an O vacancy near the interface of amorphous Al2O3 on amorphous InGa3Zn2O8, 0.7 Å into the amorphous Al2O3 from interface 1; r2SCAN (remark: one site in one model; shallow levels aren't counted; a lower structure may be missing); charge state stable throughout the band gap of amorphous InGa$_{3}$Zn$_{2}$O$_{8}$ 2 e
amorphous 1:3:2 indium-gallium-zinc oxide, O atom (bonded to 1 Ga and 2 Zn; 3.56 Å from the defect) at an O vacancy holding one H (charge -1; as H on metal; the missing O was bonded to 1 In and 2 Ga; nearest metals Ga at 1.5 Å, Ga at 1.7 Å, In at 2.7 Å, Zn at 3.1 Å and In at 3.5 Å); LAK on r2SCAN geometries (remark: such values missed their lab check; a learned potential made the glass; metals trap two of the electrons, and in HSE06 such forms are almost never as stable as charge +1); NQCC C_Q for ¹⁷O 4.18 MHz